Calculated properties

crystal  space group  system  functional  volume [Å³/atom]
Ru3Rh  P63/mmc, No. 194  -  PBEsol  13.4
Ba4CaGe  Cm, No. 8  -  r2SCAN  49.5
MgBe2WN4  I-42m, No. 121  -  r2SCAN+rVV10  10.2
V5B2As  I4/mcm, No. 140  -  PBEsol  11.0
CoRu4Rh3  P-6m2, No. 187  -  r2SCAN  13.3
AlHf2O3  Pmmn, No. 59  -  r2SCAN  13.4
Ir2AsO5  C2/m  -  r2SCAN+rVV10  12.6
BiScO2  P-1  no spin  r2SCAN+rVV10  19.2
Ga2RuO5  P-1, No. 2  -  r2SCAN  11.1
NbCuAu3As3  C2/m, No. 12  -  r2SCAN+rVV10  17.4
CuGa3O5  P-6m2, No. 187  ISPIN = 1  r2SCAN  10.7
La2FeS4  P-1, No. 2  -  r2SCAN+rVV10  23.1
ZnInHfN3  Cc, No. 9  -  r2SCAN  14.1
LaFeSnO5  Pc, No. 7  -  r2SCAN+U+rVV10  13.1
CaAgSF  P4/nmm, No. 129  -  r2SCAN  17.1
SiB2O5  Cmc21, No. 36  -  r2SCAN  8.3
GaGe3Sb  Imma  -  r2SCAN+rVV10  25.1
CuGa2Si2  Cmcm  -  r2SCAN  17.1
Bi2WO7  Fmm2, No. 42  -  r2SCAN+rVV10  14.2
NbWMn4GaGe  R3m, No. 160  -  r2SCAN+rVV10  14.3
CuPd2F6  P21/c, No. 14  -  r2SCAN  13.1
Pt3RhO5  P2/m  -  r2SCAN+rVV10  11.8
Ga2SiTe5  Cc, No. 9  -  r2SCAN+rVV10  31.6
La2CoSb3  P4mm, No. 99  -  r2SCAN+rVV10  27.9
TaSn  P-3m1  -  r2SCAN  26.6
BaCr2RuO6  Ama2  -  r2SCAN+U  14.2
Co2Au2Se5  P21/m, No. 11  -  r2SCAN+rVV10  20.0
YRhTiO5  Pbam, No. 55  -  r2SCAN  11.6
Cu5AgP2  R3m, No. 160  -  r2SCAN+rVV10  14.4
ZrFe3Co8Al4  P4/mmm, No. 123  -  r2SCAN  11.9
Ta2RhZn  P4/nmm, No. 129  ISPIN = 1  r2SCAN  15.8
BiPtAlSe4  P21/m  -  r2SCAN+rVV10  26.9